Calculated properties

According to r2SCAN+rVV10//rev-vdW-DF2, the (100) surface plane of CuAl (No. 12) (outer planes as cut: Cu/Al/Al/Cu at depths of 0.0/0.1/0.5/1.3 Å, axes: 12.1 × 4.1 × 6.9 Å) (remark: not checked against measurements) has an electron work function of 4.1 eV.
According to PBE0-D3(BJ)/SMD//B3LYP-D4 with no outer waters, the aqueous conversion of [Zn(H3SiO4)(OH)(H2O)4] (octahedral, singlet, ligand bound by 1 O, protonated at O ×3) to [Zn(H3SiO4)(OH)(H2O)3] (trigonal bipyramidal, singlet, ligand bound by 1 O, protonated at O ×3) (balanced by liquid water; ligand, in any protonation state: silicate) (remark: not checked against measurements) has a change in standard Gibbs free energy at 25 °C of -4.5 kJ/mol.
At the r2SCAN level, an O atom (bonded to 1 In, 2 Ga and 1 Zn; 3.96 Å from the defect) at interstitial H (charge -1; as H on metal; nearest metals Ga at 1.6 Å, Ga at 2.1 Å, Zn at 3.3 Å, In at 3.3 Å and Ga at 3.3 Å) in InGaZnO4 with an amorphous structure (remark: such values missed their lab check; a learned potential made the glass; usually not the lowest form at this charge) shows a ¹⁷O quadrupolar coupling constant C_Q of -3.48 MHz and a η_Q of 0.81.
According to r2SCAN with HSE06 band edges, P on Si's site in diamond cubic Si (Fd-3m) (with the pure elements as reservoirs) (remark: not checked against measurements) has a formation energy (E_F = E_g/2) of -0.10 eV and a most stable charge state with the Fermi level at midgap of 1 e.
According to PBEsol, the close-packed B-type step (triangular microfacet) on the (111) surface of CoSi2 (cobalt disilicide) (structure: fluorite (C1), reconstruction: none, terrace termination: full Si-Co-Si layer, step height: one layer, vicinal surface: (221), terrace width: 10.8 Å, edge termination: third lowest in PBEsol energy at mid-range μ, least coordinated atom: Co (CN 4), Si deficiency relative to bulk and terraces: 1 per period, reported site: Co (CN 4, cutoff 2.76 Å)) has a displacement Δz from the ideal bulk site along the outward normal of the vicinal surface of -0.08 Å, an average relative bond-length change Δd/d_bulk of -3.3 % and an occupied d-band center relative to the Fermi level of -1.69 eV.
According to r2SCAN+rVV10//rev-vdW-DF2, the reaction Ru(tmm)(CO)3(g) + 2 N2H4(g) → Ru(s) + 2 C2H4(g) + 3 CO(g) + 3 H2(g) + 2 N2(g) (tmm: trimethylenemethane) (remark: this method missed its lab check, putting depositions too far uphill) has a reaction energy from total electronic energies of 2.78 eV, a Gibbs free energy of reaction at 200 °C and 1 bar partial pressure of each gas of -2.94 eV, a Gibbs free energy of reaction at 300 °C and 1 bar partial pressure of each gas of -3.91 eV and a Gibbs free energy of reaction at 400 °C and 1 bar partial pressure of each gas of -4.89 eV.
At the optB88-vdW//rev-vdW-DF2 level, SiH3 adsorbed on Si-terminated NiSi2(111) precovered with 3.3 acac per nm² (1.54 nm² cell, acac: acetylacetonate) (remark: the same calculation in rev-vdW-DF2 missed its lab check on clean surfaces) shows a formation energy relative to SiH4(g) and H2(g) of -0.47 eV.
According to transition-state theory on optB88-vdW//r2SCAN+rVV10, butanethiol adsorbed on (101) face of α-cristobalite (SiO2) bearing 4.9 silicon–hydrogen bonds per square nanometer (cell footprint 1.63 nm²) (remark: not checked against measurements) has a base-10 logarithm of the rate constant for desorption of the intact molecule in s⁻¹ at 150 °C of 11.3, a base-10 logarithm of the rate constant for desorption of the intact molecule in s⁻¹ at 250 °C of 12.3 and a base-10 logarithm of the rate constant for desorption of the intact molecule in s⁻¹ at 350 °C of 13.0.
At the PBE0-D3(BJ)//ωB97X-D3(BJ) level, the gas-phase dissociative electron attachment e⁻ + SiH2(NEtMe) → SiH2⁻ + NEtMe (remark: not checked against measurements) shows a thermochemical onset at 0 K of 1.80 eV.
At the rev-vdW-DF2//r2SCAN+rVV10 level, the etch step *Hf + *OH + HF(g) + H2O(g) → *Hf-F + H2O(g) + H2O(g) (HF turning OH into H2O, with H2O as the proton's relay) on aminated monoclinic HfO2(001) with bridging NH2 and OH densities of 3.8 and 3.8 nm⁻² (simulation cell with a 1.06 nm² cross-section parallel to the surface) (remark: not checked against measurements; a barrierless path may exist; the surface is metastable, as it has a lower form) shows a forward activation barrier starting from the adsorbed reactant of 0.08 eV and a transition-state energy vs. reactants at infinite separation of -0.94 eV.
At the rev-vdW-DF2 level, the band of the symmetric N-H stretch of weakly hydrogen-bonded NH2 bonded to Si (3 modes per cell) at the reacting site before the step N-H* + Hf(OMe)4 → N-Hf(OMe)3* + MeOH on β-Si3N4(0001) with NH2 and NH coverages of 6.0 and 6.0 nm⁻² (cell covering 1.5 square nanometres) (remark: such values missed their lab check in r2SCAN+rVV10) shows a mean harmonic wavenumber weighted by IR intensity of 3392 1/cm.
At the r2SCAN level, the Σ89 (850)[001] symmetric tilt grain boundary in fcc Rh shows a largest interstitial void radius, measured to the nearest nucleus of 2.16 Å.